Simulation summary

At the r2SCAN+rVV10 level, CdPd2Te6 (space group R-3) shows a bulk modulus of 57 GPa. According to DFT-r2SCAN, TiTa4N5 (space group P-62m) has a density of 12.46 g/cm³, an energy above competing phases of 46 meV/atom, a cohesive energy of 7.47 eV/atom and a states at Fermi level of 0.14 per eV per atom.